Computed values

When LaY3Lu2N6 (C2) is calculated with HSE06 hybrid DFT (remark: doubtful: it includes the strain energy of another functional's geometry), the formation energy is -1.8 eV/atom.

When CoNi4Al3 (Cmmm) is calculated with SevenNet-0 (machine-learned potential), the shear modulus (Hill average) is 55.04 GPa, the Young's modulus (Hill average) is 148.5 GPa, the highest zone-centre vibration of the computed cell is 362.3 cm⁻¹, the Poisson's ratio (Hill average) is 0.349, the longitudinal speed of sound in a polycrystal is 5.963 km/s and the transverse speed of sound in a polycrystal is 2.875 km/s.

When monoclinic AlGaSb2O8 (Cm) is calculated with MACE-MPA-0+D3(BJ) (machine-learned potential), the shear modulus (Hill average) is 65.14 GPa, the Young's modulus (Hill average) is 172.6 GPa, the highest zone-centre vibration of the computed cell is 914.3 cm⁻¹, the energy of mixing from GaSbO4 and AlSbO4 in the C2/m structure is 3.239 meV/atom, the Poisson's ratio (Hill average) is 0.325 and the longitudinal speed of sound in a polycrystal is 6.891 km/s.

When orthorhombic BaNi2Si (Pmmn) is calculated with DFT-LDA, the calculated band gap is 0.0 eV.

When tetragonal Ag12Zn3Sn (P4/mmm) is calculated with r2SCAN meta-GGA, the density of states within about 0.4 eV of the Fermi level is 0.272 states/eV per atom.

When Si substituting for Ge in Rh3Ge2 (P-3m1) (1 in 12) is calculated with HSE06 hybrid DFT, the substitution energy is -0.8 eV.

When orthorhombic MoReS2Te2 (Imm2) is calculated with PET-OMat-S (machine-learned potential), the volume is 22 Å³/atom.

We ran DFT-LDA on the (10-11) surface of rhombohedral RuNi2Cu2 (R-3m) (t_film = 8.8 Å) (remark: doubtful: it includes the strain energy of another functional's geometry) and found that its surface energy is 2.6 J/m2.

When Pb substituting for Ru in RuAl2 (I4/mmm) (11.1% Pb) is calculated with HSE06 hybrid DFT (remark: doubtful: the moment doesn't fit the electron count, so bands are partly filled on this k-mesh), the calculated gap between filled and empty levels is 0.000 eV, the net spin moment of the cell is 1.757 μB and the largest spin moment on one atom is 0.349 μB.

We ran HSE06 hybrid DFT on a neutral titanium-on-zirconium antisite defect in tetragonal ordered Zr0.2Ti0.8Fe (P4/mmm) (40-atom simulation cell, with respect to the elemental phases) (remark: doubtful: it includes the strain energy of another functional's geometry) and found that its formation energy is -0.6 eV.

We ran SG4 on tetragonal GeTe3 (P4/mmm) and found that its density of states within about 0.4 eV of the Fermi level is 0.411 states/eV per atom.

We ran HSE06 hybrid DFT on the (10-10) surface of rhombohedral ScHfP2 (R-3m) (t_film = 4.2 Å) (remark: doubtful: it includes the strain energy of another functional's geometry) and found that its surface energy is 1.5 J/m2.